Computed values

Within RPBE, tetragonal CdZnS2 in P-4m2 (-0.5% biaxial strain in the (110) plane) is found to have a strain energy E_s of 0.239 meV per atom and an average in-plane stress (tensile positive) of -0.301 GPa. rhombohedral CoNiO2 in R-3m (+2.4% biaxial strain in the (11-20) plane) was studied in SevenNet-l3i5 (machine-learned potential) (remark: doubtful: it relaxed to a cell whose proportions differ from the given one's by over 8%), where its strain energy E_s equals 7.640 meV per atom and its average in-plane stress (tensile positive) equals 5.112 GPa. Within GFN1-xTB (tight binding), Ru (+1.5% biaxial strain in the (10-10) plane, other dimensions held) is found to have a strain energy E_s of 10.57 meV per atom and an average in-plane stress (tensile positive) of 7.362 GPa. Within PET-OMat-S (machine-learned potential), Ti3Co2NiSi3 in Amm2 (-3% uniaxial strain along [100]) is found to have a strain energy E_s of 5.316 meV per atom and an axial stress under uniaxial loading (tensile positive) of -4.169 GPa.